Computed values

CuPt-ordered GaAlAs2, neutral gallium vacancy defect (Vac_Ga), 28-atom supercell by PBE (remark: doubtful: the moment doesn't fit the electron count, so bands are partly filled on this k-mesh) => total magnetic moment per cell 0.778 Bohr magnetons, largest on-site spin moment 0.174 Bohr magnetons
rock-salt TiN (#225), indium replacing titanium (In_Ti), 1/16 substitution by LDA (remark: doubtful: it includes the strain energy of another functional's geometry) => substitution energy 6.27 eV
orthorhombic CuTi (#38), zirconium replacing titanium (Zr_Ti) (site 3 of 3), 16.7% Zr-doped by LDA => density of states N(E) averaged over approximately E_F ± 0.4 eV 0.990 states/eV per atom
rhombohedral NaSbSeTe (#160) by MACE-MPA-0 (machine-learned potential) => ΔH_f -0.56 eV/atom
InGa5P3Sb3 (Cm) by PBE => average volume per atom 26.1 Å3/atom
WC-type NbN(11-20) surface, film thickness 14.8 Å by r²SCAN (remark: doubtful: it includes the strain energy of another functional's geometry) => specific surface energy 3.17 J m⁻²
orthorhombic MoWSi4 (#67) by PET-MAD-S 1.6 (machine-learned potential) => average volume per atom 13.3 Å3/atom
MoN, film with its surfaces parallel to the (11-20) planes, slab thickness of about 9 Å by PBE => density of states N(E) averaged over approximately E_F ± 0.2 eV 0.628 states/eV per atom
W2MoS3Se3 (Cm) by r2SCAN+rVV10 (remark: doubtful: it includes the strain energy of another functional's geometry) => ΔH_f -0.81 eV/atom
LaOH (P4/nmm), N substituting for O, 12.5% N by PBEsol => total magnetic moment per cell 0.968 Bohr magnetons, largest on-site spin moment 0.205 Bohr magnetons
NiFeI2Br2, 2D form by MACE-MPA-0 (machine-learned potential) (remark: doubtful: the cell and its end members may not have kept one structure) => enthalpy of mixing from the two-dimensional end members NiIBr and FeIBr of the same structure type -0.564 meV atom⁻¹
δ-Al3Pd2 by MS2 => density of states N(E) averaged over approximately E_F ± 0.4 eV 0.246 states/eV per atom
Mg2Pb3SnS6 (P3m1), Cl substituting for S (site 2 of 6), 1 in 18 by PBE => lattice parameter a 3.992 Å, cell length c 20.64 Å, average nearest-neighbor distance at the 6-coordinate dopant site 3.111 Å, volume change per atom 0.490 %
tetragonal Ir3V(100) surface (#139), film thickness 3.8 Å by PBEsol (remark: doubtful) => density of states N(E) averaged over approximately E_F ± 0.2 eV 1.132 states/eV per atom
orthorhombic SnPbCs2Br3Cl3 (#65) by PBEsol (remark: doubtful: the cell and its end members may not have kept one structure) => Cs2PbSnBr6–Cs2PbSnCl6 mixing energy (P4/mmm endmembers as reference) 2.202 meV atom⁻¹
monoclinic PtSnSe4 (#12), 2D form, N = 3 layers by PBE+D3(BJ) => average distance from each atom to its closest neighbor 2.561 Å, geometric thickness (center to center of the outermost atoms) 14.09 Å, avg. interlayer spacing 5.525 Å
B20 MnSi(001) surface (#198), film thickness 8.9 Å by PBEsol => workfunction 4.34 eV
orthorhombic Pb3S2Se(001) surface (#71), film thickness 6.3 Å by PBEsol => workfunction 4.25 eV
orthorhombic YLaO2I2 (#74), 2D form, N = 2 layers by LDA => valence band maximum below the vacuum level 6.54 eV
orthorhombic SnGeSe2 (#26), 2D form, thickness 1 layer by rev-vdW-DF2 => average distance from each atom to its closest neighbor 2.625 Å, geometric thickness (center to center of the outermost atoms) 2.702 Å, lattice parameter a 4.094 Å, cell length b 4.379 Å
AlGaF6 (P4/mmm), neutral Al interstitial, 32-atom cell, from the pure elements by MACE-MPA-0 (machine-learned potential) => formation energy E_f 3.60 eV
VSi2, (001) film, about 10 Å thick by RPBE => workfunction 3.96 eV
bcc Mo(111) surface, film thickness 12.8 Å by PBEsol => workfunction 4.06 eV [expt.: work function = 4.3 eV (single crystal, (111) face, thermionic emission)]
KRbSn2O3 (R-3m) by PBE => elastic constant C33 33.23 GPa, elastic constant C44 13.21 GPa, maximum phonon frequency at Γ (simulation cell) 656.9 cm^-1, Voigt-Reuss-Hill Poisson ratio ν_VRH 0.182, polycrystalline longitudinal elastic wave velocity v_l 3.467 km s⁻¹, v_t (polycrystal) 2.162 km s⁻¹